DFT results

crystal & space group & case & functional & remark & result & experiment \\
\hline
Rh$_2$InTe & P2$_1$/c & - & r²SCAN with spin-orbit coupling & - & signed inversion gap at the r2SCAN level (positive if normal, negative if inverted) -0.05 eV & - \\
Rb2GeS3 & C2/m & light: sun, lifetime: 1, gap: HSE06, bands: semilocal, electron mobility: 11, hole mobility: 7.3, shift: -0.09 & a photovoltaic cell's simulation (drift-diffusion from r²SCAN+rVV10 and HSE06, with an input set by hand) & with an input set by hand & photovoltaic efficiency η in sunlight 0.428 %; open-circuit voltage under solar illumination 2.29 V; short-circuit current density J$_{sc}$ normalized to solar irradiance 2 mA/W; fill factor (FF) under sunlight 76 % & - \\
Ba3SrCa2Mo2O12 & P-4m2 & - & r2SCAN meta-GGA & - & mass density 5.49 g/cm3; E$_{hull}$ (compound itself excluded from the hull) 18 meV atom⁻¹; crystal binding energy relative to isolated atoms 5.79 eV per atom & - \\
rock-salt LaS & Fm-3m & - & r2SCAN meta-GGA & - & mass density 5.54 g/cm3; E$_{hull}$ (compound itself excluded from the hull) -130 meV atom⁻¹; Fermi-level density of states 0.58 per eV per atom & density 5.61 g/cm³ (cubic, 298 K) \\
ZrSn & Fm-3m & - & r²SCAN+rVV10 & - & cell volume per atom 24.7 Å3/atom & - \\
Li$_2$Cd$_2$O$_3$ & R-3m & - & HSE06 hybrid DFT & - & calculated E$_{gap}$ 2.46 eV & - \\
α-Mg$_3$N$_2$ & - & - & diffusion Monte Carlo on cohesion (with LDA's fixed nodes) & - & DMC atomization energy per atom 3.77 eV per atom & cohesive energy 442.96 kcal/mol (enthalpy of atomisation at 298.15 K) \\
CaTi$_2$SnO$_6$ & Amm2 & - & HSE06 hybrid DFT & - & HSE06 Young's modulus 133 GPa; G 53 GPa; volumetric elastic modulus 91 GPa; smallest directional shear modulus 30.1 GPa; ratio of minimum linear compressibility to volume compressibility 5.9 % & - \\
MnGe$_2$ & I4/mcm & - & r2SCAN meta-GGA & - & mass density 7.29 g/cm3; E$_{hull}$ (compound itself excluded from the hull) 172 meV atom⁻¹; crystal binding energy relative to isolated atoms 3.59 eV per atom; Fermi-level density of states 0.46 per eV per atom & - \\
ZrAuIn & F-43m & temperature: 300 & Boltzmann equation in r²SCAN & - & average lattice thermal conductivity at 300 K from the Boltzmann transport equation with r2SCAN 12.75 W m⁻¹ K⁻¹; smallest eigenvalue of the κ$_L$ tensor at 300 K (r2SCAN-BTE) 12.75 W m⁻¹ K⁻¹; lattice thermal conductivity anisotropy ratio κ$_{max}$/κ$_{min}$ at 300 K (BTE, r2SCAN) 1.00; mean relative phonon linewidth at 300 K (BTE, r2SCAN) 0.53 %; proportion of κ$_L$ due to wave-like phonon tunnelling at 300 K (Boltzmann equation, r2SCAN) 0.49 % & - \\
HgCd$_2$O$_3$ & R-3m & - & derived from AFQMC on cohesion (with the RPA's size correction) & - & cohesive energy gain due to electron correlation 1.73 eV per atom & - \\
LaNiIO$_6$ & P312 & - & r2SCAN meta-GGA & - & formation energy -1.60 eV per atom & - \\
HgCdSeS & Cc & - & r2SCAN meta-GGA & - & magnetization M 0.00 Bohr magnetons per atom & - \\
Mn2Fe & I4/mmm & double counting: fixed, kelvin: 600 & r²SCAN+DMFT at 600 K with a fixed double counting, paramagnetic & - & paramagnetic DMFT band gap 0.0 eV; maximum root-mean-square z component of the instantaneous local moment in DMFT 2.98 μB & - \\
In$_2$GeTe$_4$ & I-4 & - & r²SCAN+rVV10 & - & mass density 5.33 g/cm3; E$_{hull}$ (compound itself excluded from the hull) 111 meV atom⁻¹; crystal binding energy relative to isolated atoms 2.98 eV per atom & - \\
HfRhGa & P-62m & (30-32) surface & r2SCAN meta-GGA & - & specific surface energy 1.83 J/m² & - \\